Simulation summary

## Ga5 In3 N8 (space group Pm, #6)
LDA results
hole mass (harmonic mean over directions): 0.287 m_e